Calculated properties

PtRuP in F-43m was studied in RPA@r²SCAN, where its formation energy equals -0.41 eV per atom.

GaCo₂Ge in Fm-3m was studied in DFT-PBEsol, where its net magnetic moment equals 0.29 μB per atom.

RuPrNaH₆ in P4/nmm was studied in DFT-PBEsol, where its largest spin moment on one atom equals 1.904 μB and its energy relative to the F-43m order equals 12.38 meV/atom.

Within hybrid DFT (HSE06), MnCo4In3 in R-3m (+1.5% biaxial strain in the (0001) plane) is found to have a density of states within about 0.2 eV of the Fermi level of 0.521 states/eV per atom, a spin polarisation near the Fermi level of -55.99 % and a largest spin moment on one atom of 3.911 μB.